EAM (force field) predicts that Zr2TiNi (P4/mmm) has a lowest optical phonon at the zone centre (negative if imaginary) of 124.4 cm⁻¹.
PBEsol predicts that In<sub>3</sub>PAsN (Imm2) has a lowest optical phonon at the zone centre (negative if imaginary) of 44.80 cm⁻¹.
PET-OMat-S (machine-learned potential) predicts that GaAl<sub>2</sub>P<sub>2</sub>Sb (Imm2) has a lowest optical phonon at the zone centre (negative if imaginary) of 69.34 cm⁻¹.
PBEsol gives rock-salt barium oxide (Fm-3m) ((110) in-plane biaxial strain of +0.5%) a lowest optical phonon at the zone centre (negative if imaginary) of 78.31 cm⁻¹.